Calculated properties

Formula & System & Functional & Remark & Result \\
\hline
Si at the (10-11)[1-210] symmetric tilt grain boundary in hcp Ru & substituted for Ru, areal solute concentration 7.6 atoms/nm² & PBEsol + Landauer transport & the same calculation in r2SCAN missed its lab check on pure metals' clean boundaries; may not be converged & additional specific resistance due to the solute 0.3 fΩ m²; area-specific resistance 0.583 fΩ m²; average electron reflection coefficient 48.5 %; Landauer–Büttiker conductance per unit area 0.8320 ×10¹⁵ S/m² \\
O at the asymmetric 61.9° grain boundary (1 -5 5)/(-7 -1 1) (Σ17) in bcc Mo & lowest arrangement found, 2.82 solute atoms per nm² & r2SCAN + Landauer transport & this method missed its lab check on pure metals' clean boundaries; the solute changed the boundary's structure; a lower structure may exist & additional specific resistance due to the solute 0.195 fΩ m²; area-specific resistance 1.15 fΩ m²; average probability that an electron coming from the (1 -5 5) grain is reflected 56.8 %; average probability that an electron coming from the (-7 -1 1) grain is reflected 59.1 %; Landauer–Büttiker conductance per unit area 0.5055 ×10¹⁵ S/m² \\
scandium on the Al sublattice at the Σ5 (310)[001] symmetric tilt grain boundary in L1₂-ordered Al₃Sc & number of solute atoms per unit GB area = 0.95 nm⁻² & LAK + Landauer transport & the same calculation in r2SCAN missed its lab check on pure metals' clean boundaries; may not be converged & additional specific resistance due to the solute 0.12 fΩ m²; area-specific resistance 1.93 fΩ m²; average electron reflection coefficient 52.7 %; Landauer–Büttiker conductance per unit area 0.2731 ×10¹⁵ S/m² \\
interstitial H at the Σ5 (310)[001] symmetric tilt grain boundary in CsCl-type RuAl & 1.18 solute atoms per nm² & r2SCAN + Landauer transport & this method missed its lab check on pure metals' clean boundaries; may not be converged & additional specific resistance due to the solute -0.2 fΩ m²; area-specific resistance 2.18 fΩ m²; average electron reflection coefficient 74.0 %; Landauer–Büttiker conductance per unit area 0.3398 ×10¹⁵ S/m² \\